DFT results

YWO4 (0 1 0) surface (C2/c), 16.4 Å film by DFT-HSE06 => workfunction 3.18 eV
ordered Sn0.5Ge0.5S0.5Se0.5 (P2_1/m), sheet, 2 layers by HSE06@PBE => computed band gap 1.31 eV